DFT results

When the band of the rock of CH3 bonded to Si (the 3rd highest in wavenumber of 4 such; one mode per cell) at the reacting site after the step O-H* + SiMe3Cl → O-SiMe2Cl* + CH4 on α-cristobalite SiO2(101) with 4.9 single silanols per nm² (1.6 nm² cell) is calculated with GGA-PBEsol (remark: such values missed their lab check in r2SCAN+rVV10; the product may have lower forms), the harmonic vibrational wavenumber ν̃ is 721 1/cm. We ran r2SCAN+rVV10 on a gain peak (mostly the bend of CH bonded to two C; the 2nd highest in wavenumber of 3 such) in the infrared difference spectrum (after less before, reacting groups only, field normal to the surface, 20 cm-1 line width) of the step OH* + aniline → NHPh* + H2O on (-111) facet of monoclinic HfO2 hydroxylated to 2.3 terminal and 2.3 bridging OH sites per nm² (1.3 nm² cell) (remark: such values missed their lab check in r2SCAN+rVV10; the product may have lower forms) and found that its harmonic vibrational wavenumber ν̃ is 1475 1/cm. We ran PBEsol at r2SCAN's lattice on the H(i)-Sn(Si) associate in diamond cubic silicon [Fd-3m, cubic] (charge -1, C3v symmetry, local vibrational mode: the 2nd highest of 2, a bend or wag of H across its bond to Si, 2-fold degenerate) and found that its harmonic frequency calculated in the 64-atom host supercell with one k-point is 751 1/cm. When the band of the N-H stretch of NH bonded to two Si (3 modes per cell) on amorphous Si3N4 with 4.3 F and 4.3 NH per nm² (1.2 nm² cell) is calculated with r2SCAN+rVV10 (remark: such values missed their lab check in r2SCAN+rVV10; one small patch, and a learned potential made the glass), the intensity-weighted average harmonic wavenumber is 3551 1/cm, the anharmonic wavenumber estimated from a Morse potential is 3393 1/cm and the harmonic band position after H → D exchange is 2598 1/cm.